Simulation summary

compound & space group & system & theory & surface energy γ [J/m²] \\
\hline
Au2Mg3Tm & P-62m, no. 189 & (0001) facet & DFT-r2SCAN & 0.93 \\